Simulation summary

PET-MAD-S 1.6 (machine-learned potential) run on InGa2PSb2 (P3m1), (11-20) facet, 6.5 Å film finished: surface energy = 0.48 J/m^2